Simulation summary

We ran r2SCAN+rVV10 on Tb₄P₃S [#139] and found that its elongation of the equilibrium crystal habit is 1.03, its equilibrium crystal shape (ECS) flatness is 1, its mean surface energy of the equilibrium morphology is 0.98 J/m2, its 5 nm particle formation energy is -1.867 eV per atom, its degree of sphericity of the equilibrium crystal habit is 0.81 and its proportion of the equilibrium crystal habit covered by {001} faces is 32.6 %.

When Ba₂NF [#166] is calculated with r2SCAN meta-GGA, the D_calc is 5.57 g/cc, the ΔE vs. competing phases is -3 meV atom⁻¹ and the atomization energy per atom is 4.40 eV per atom.

We ran r2SCAN meta-GGA on ReTi₁₅Si₁₆ [#8] and found that its cell volume per atom is 14.6 Å^3/atom.

We ran r2SCAN meta-GGA on Ti3CrPt12 [P4/mmm] and found that its cell volume per atom is 15.0 Å^3/atom.

When the Au₂PdTi(100) surface [#59] is calculated with r2SCAN meta-GGA, the electron work function is 4.76 eV.

When Al₂Ca₃N₄ [#15] is calculated with r2SCAN+rVV10, the D_calc is 3.24 g/cc, the ΔE vs. competing phases is -14 meV atom⁻¹ and the atomization energy per atom is 5.10 eV per atom. In the lab, Al2Ca3N4 (monoclinic, second polymorph) shows a density of 3.166 g/cm³ (single crystal, calculated from X-ray cell).

We ran HSE06 hybrid DFT on Ag2BeGeS4 [I-4] and found that its E_form is -0.54 eV per atom.

We ran r2SCAN meta-GGA on Ba3Ta4O12 [Im-3m] and found that its cell volume per atom is 13.9 Å^3/atom.

When Ti₂HfO₆ [#60] is calculated with r2SCAN meta-GGA, the E_form is -3.50 eV per atom.

We ran r2SCAN meta-GGA on a neutral N vacancy in Ti3O3N2 [Cmcm] and found that its change in net spin moment caused by a single vacancy is 0.00 μB.

We ran r2SCAN meta-GGA on Ga₉Mn₃Si [#194] and found that its D_calc is 6.94 g/cc, its ΔE vs. competing phases is 101 meV atom⁻¹, its atomization energy per atom is 3.13 eV per atom and its electronic DOS g(EF) is 0.41 per eV per atom.

We ran r2SCAN meta-GGA on Si₁₂CO₂₄ [#1] (spin polarization neglected) and found that its cell volume per atom is 18.1 Å^3/atom.

We ran r2SCAN meta-GGA on Bi₅SnPt₃ [#157] and found that its B0 is 50 GPa.

We ran HSE06 hybrid DFT on rhombohedral perovskite lanthanum aluminum oxide and found that its minimum direct CB1–CB2 splitting near the CBM (HSE06, up to 5 eV) is 0.00 eV.

We ran r2SCAN meta-GGA on Ni7Si16As [Fm-3m] and found that its computed VBM–CBM gap is 0.00 eV.

When the GaInCuLiTe₄(110) surface [#82] is calculated with r2SCAN+rVV10, the E_surf is 0.46 J/m2.